WBaNa2F8 (space group P-1) by r²SCAN+U => n-type DOS effective mass 25 m_e, electron effective density of states (Nc) at 300 K 3.2e+21 cm⁻³, energy offset of the next same-spin conduction band 0.98 eV, hole DOS effective mass 27 m_e, valence-band effective DOS at 300 K 3.5e+21 cm⁻³, separation of the two highest valence bands in the VBM spin channel 0.24 eV
Al3Pd2Ru (space group P4/mmm) by r2SCAN => DOS at EF 0.26 per eV per atom
La2PdGa10 (space group I4/mmm) by r2SCAN => elastic shear modulus 37.5 GPa, elastic modulus (E) 97.5 GPa, Poisson's ratio ν 0.30, calculated density 7.07 g cm⁻³, bulk modulus −V(∂P/∂V) 80.6 GPa, A^U 0.27
rhombohedral Ni3Se2 (space group R32) by r2SCAN => elastic shear modulus 53.8 GPa, elastic modulus (E) 140 GPa, Poisson's ratio ν 0.30, calculated density 7.47 g cm⁻³, bulk modulus −V(∂P/∂V) 117 GPa, A^U 0.15; vs expt.: density = 7.2 g/cm³ (rhombohedral, pycnometer)
ScMgAg4 (space group C2/m) by r2SCAN => ρλ product along the least favorable axis 13.5 ×10⁻¹⁶ Ω m²
Ba2GeSe4 (space group P21/m) by r²SCAN+rVV10 => electron band mass 0.54 m_e
Al2Ga5Zn4 (space group Immm) by r2SCAN => CIELAB lightness L* 94, color coordinate a* 0.00, color parameter b* -1, C* 1
ScTb2K3S6 (space group C2/m) by HSE06 (remark: 4f levels left out) => calculated electronic band gap 3.05 eV